First-principles data

With GGA-PBE, we obtain for MgBe2F6 [I-42m] a calculated min. direct gap of 7.22 eV. Calculations on Li3CuS2 [R3m] with HSE yield a calculated min. direct gap of 3.10 eV. With HSE, we obtain for LiMg2AlS4 [Pmn2_1] a calculated min. direct gap of 4.95 eV. Calculations on HgSbI [Imma] with HSE yield a calculated min. direct gap of 0.21 eV. With HSE, we obtain for CuSiO2F2 [Imma] a calculated min. direct gap of 4.61 eV. With HSE, we obtain for anti-PbCl2-type rubidium sulphide a calculated min. direct gap of 3.12 eV. Calculations on tetragonal BaC2 [I4/mmm] with HSE yield a calculated min. direct gap of 3.42 eV. With r²SCANh, we obtain for cesium tellurite [P6_3cm] a calculated min. direct gap of 4.37 eV, a mass density of 4.94 g/cm^3 and an E_compound − E_competing phases of 66 meV per atom. Calculations on Cs2PdO2 [Cmcm] with GGA-PBE yield a calculated min. direct gap of 0.62 eV. With HSE, we obtain for NbTeBr3 [P-1] a calculated min. direct gap of 1.91 eV. With HSE, we obtain for Ba2AgO3Br [Cmcm] a calculated min. direct gap of 1.54 eV. With r²SCANh, we obtain for ZnHfO3 [R3c] a calculated min. direct gap of 5.19 eV, a mass density of 8.44 g/cm^3 and an E_compound − E_competing phases of 69 meV per atom. With HSE, we obtain for Ge2As2Se5 [P-3m1] a calculated min. direct gap of 0.74 eV. With r²SCAN, we obtain for Gd2MnTe4 [Fd-3m] a calculated min. direct gap of 0.18 eV. Calculations on Cs2RuH5 [Cm] with HSE yield a calculated min. direct gap of 2.48 eV. With GGA-PBE, we obtain for SiB3N4 [P-3m1] a calculated min. direct gap of 3.62 eV.